With r2SCAN ΔSCF on r2SCAN+rVV10 geometries, we obtain for a surface Ti atom (bonded to 5 O, and to Si of the adsorbate; 1.2 Å below the adsorbate-free surface's top heavy atom) beside the adsorbed product of the step Si2Cl6 → SiCl3* + SiCl3* (SiCl3 = trichlorosilyl) on clean rutile TiO2(110) (adsorbed at a surface density of 0.87 × 10¹⁴ per cm²) (remark: its lab check passed, but had no case like this; its calibration, in a metal, may not carry over; the product may have lower forms; less sure for a transition metal in a compound) an EB(Ti 2p3/2) (adsorbate-free surface E_vac = 0, calibrated to one experimental line) of 463.26 eV.